Computed values

r²SCAN predicts that hexagonal Ca2AuZnSn2 in P-6m2 has an electronic density of states N(EF) with SO coupling of 0.49 per eV per atom.